Task: estimate the transition-state theory on optB88-vdW//r²SCAN+rVV10 (no better than guessing on published processes) result for the initial uptake of MoO2Cl2 after the inhibitor trichloro(propyl)silane (100 Pa; a layer with a one-molecule gap in each cell wherever it stays) on bare Mo(110) versus amorphous Si3N4 with 4.3 NH2 and 4.3 NH per nm² (precursor at 10 Pa) (remark: r2SCAN+rVV10 missed its lab check on sticking probabilities; first steps on ideal surfaces, not a film's selectivity; one patch of a glass that a learned potential made; the slab has a lower form; this approach missed its lab check on selectivity; uptake on Mo(110) may be too high; uptake on Si3N4 is rough).
Answer: base-10 logarithm of the uptake rate on Mo(110) relative to Si3N4 at 250 °C 9.1 and base-10 logarithm of the uptake rate on Mo(110) relative to Si3N4 at 400 °C 8.0